When unstrained SrSe (NaCl type, Fm-3m) is measured, the smallest direct gap is 4.47 eV (single crystal, 2 K, direct gap at X point). With r2SCAN meta-GGA, we obtain for hexagonal strontium selenide (SrSe) (P6_3/mmc) (using the SrTe cell parameters) a computed direct band gap of 2.591 eV.

With DFT (PBEsol), we obtain for trigonal GaSc2N3 (P-3m1) a conduction-band effective mass of 0.38 mₑ.

With DFT (PBEsol), we obtain for tetragonal NiMo (P4/mmm) a direction-averaged resistivity scaling figure of merit (ρ0λ) of 5.369 10⁻¹⁶ Ω m², a ρλ figure of merit for basal-plane transport of 4.715 10⁻¹⁶ Ω m², a ρ × λ parallel to the c axis of 7.425 10⁻¹⁶ Ω m², a Voigt-Reuss-Hill Poisson ratio ν_VRH of 0.337, a longitudinal wave velocity of the polycrystalline aggregate of 6.209 km s⁻¹ and a transverse sound velocity vt of the polycrystalline aggregate of 3.082 km s⁻¹.

With PET-MAD-S 1.6 (machine-learned potential), we obtain for cubic ThSrF6 (Fm-3m) an atomic volume of 25.0 Å3/atom.